DFT results

r2SCAN meta-GGA run on Ag at the coincidence interface of Rh(111) with β-Si3N4(0001), one solute atom per 1.56 nm², matched at 25:3 surface cells, rotated by 30°, Si3N4 strained by 2% and 2% (remark: not checked against measurements; an idealized interface, with no sites tried inside the Si3N4; the host has moments that may be an artifact; the fracture surfaces are metastable) finished: fracture-surface segregation energy of a solute in Rh, from a bulk substitutional site to the Rh fracture surface, negative if bound = -1.04 eV